DFT results

LAK ΔSCF on r2SCAN geometries run on low-density amorphous InGaZnO4 (4.75 g/cm³), Zn atom (neighbours O at 1.94, 1.95, 1.95 and 2.01 Å; nearest metal In at 2.95 Å), quenched sample no. 7, free of defects (remark: not checked against measurements; a learned potential made the glass) finished: ΔEB(Zn 2p) with respect to the pristine-film Zn average = -0.50 eV